{"compound": "wurtzite AlN", "system": "Li_Al-Mg_Al associate, charge -1, spin 1, about Cs symmetry, nucleus: Al with 4 N at 1.84 to 1.90 Å, 3.87 Å from the atom with the most spin, mean of 2 alike", "method": "PBEsol on HSE06 geometries", "remark": "the isotropic part lacks core polarization", "isotropic hyperfine parameter a for ²⁷Al [MHz]": -10.2, "²⁷Al dipolar hyperfine coupling b (A∥ = a_iso + 2b) [MHz]": 0.38}
{"compound": "θ-Al2O3", "space_group": "C2/m", "system": "vacancy of O next to interstitial H, charge 0, spin 1/2, on the O site with 3 Al at a mean 1.79 Å, about Cs symmetry, nucleus: Al with 3 O at 1.76 to 1.80 Å and 1 H at 1.93 Å, with the most spin, mean of 2 alike", "method": "DD-PBE0 on HSE06 geometries", "remark": "this charge is never the stable one; the isotropic part lacks core polarization", "isotropic hyperfine parameter a for ²⁷Al [MHz]": 427, "²⁷Al dipolar hyperfine coupling b (A∥ = a_iso + 2b) [MHz]": 26.4}